Simulation summary

formula; space group; method; remark; highest-frequency Γ mode without LO–TO splitting [cm-1]
Ni5Pt2; I4/mmm; MEAM (force field); without LO-TO splitting; 292
TaTi4N4; I4/m; MACE-MPA-0 (machine-learned potential); without LO-TO splitting; 539
ScZrN2; R-3m; DFT-PBEsol; without LO-TO splitting; 582
Bi2Ga; I4/mmm; DFT-PBEsol; without LO-TO splitting; 102
SnTiZr; P4/nmm; DFT-PBEsol; without LO-TO splitting; 282
HgPb2F6; Immm; PET-MAD-S 1.6 (machine-learned potential); without LO-TO splitting; 331
Nb5Ru6Pt; Immm; DFT-PBEsol; without LO-TO splitting; 243
MgCaS2; Cmcm; DFT-PBEsol; without LO-TO splitting; 373